[r2SCAN] Ga₂ZnAg₈ [C2/m]: mean Bader charge (Ag) = -0.10 e, mean Bader charge (Zn) = 0.33 e, mean Bader charge (Ga) = 0.24 e
[r2SCAN] Ru₃TaSc₂ [P4/mmm]: mean Bader charge (Sc) = 1.50 e, mean Bader charge (Ta) = 1.31 e, mean Bader charge (Ru) = -1.44 e